First-principles data

cubic Ir₇Ti (space group Fm3̄m), +2% biaxial strain in the (001) plane / GFN1-xTB (tight binding) (remark: without LO-TO splitting) / highest zone-center phonon frequency: 168 cm-1
orthorhombic Mo₄W₃Ta (space group Pmmm), +0.75% biaxial strain in the (100) plane / EAM (force field) (remark: without LO-TO splitting) / highest zone-center phonon frequency: 257 cm-1
cubic NiIrBa₂O₆ (space group Fm3̄m) / r2SCAN meta-GGA (remark: without LO-TO splitting) / highest zone-center phonon frequency: 707 cm-1
MgCuN (space group P42/mmc) / DFT (PBEsol) (remark: without LO-TO splitting) / highest zone-center phonon frequency: 916 cm-1
rhombohedral BiTlS₂ (space group R3m) / DFT (PBEsol) (remark: without LO-TO splitting) / highest zone-center phonon frequency: 243 cm-1
tetragonal AuPd₃ (space group I4/mmm), -2.25% biaxial strain in the (100) plane, other dimensions held / DFT (PBEsol) (remark: without LO-TO splitting) / highest zone-center phonon frequency: 238 cm-1
tetragonal Cu₂Zr₃ (space group I4/mmm) / HSE06 hybrid DFT (remark: without LO-TO splitting) / highest zone-center phonon frequency: 221 cm-1
hexagonal WC (space group P-6m2) / DFT-LDA (remark: without LO-TO splitting) / highest zone-center phonon frequency: 632 cm-1
Hf3Au2 (space group I4/mmm) / HSE06 hybrid DFT (remark: without LO-TO splitting) / highest zone-center phonon frequency: 140 cm-1
BaSrZnP2 (space group Cmc21) / HSE06 hybrid DFT (remark: without LO-TO splitting) / highest zone-center phonon frequency: 276 cm-1
trigonal ZrMg₂N₂ (space group P3̄m1), -3% uniaxial strain along [0001], other dimensions held / DFT (PBEsol) (remark: without LO-TO splitting) / highest zone-center phonon frequency: 488 cm-1
rhombohedral Al₅P₃As₂ (space group R3m) / PET-OMat-S (machine-learned potential) (remark: without LO-TO splitting) / highest zone-center phonon frequency: 449 cm-1